First-principles data

compound & space group & case & method & N↑ − N↓ summed over all Co atoms [electrons] & N↑ − N↓ summed over all O atoms [electrons] & N↑ − N↓ summed over all Ti atoms [electrons] \\
\hline
anatase titanium dioxide & I4$_1$/amd, no. 141 & $\mathrm{Co_{Ti}}$, q = -2, S = 3/2, approximately C2 symmetry & r2SCAN on HSE06 geometries & 2.67 & 0.27 & 0.06 \\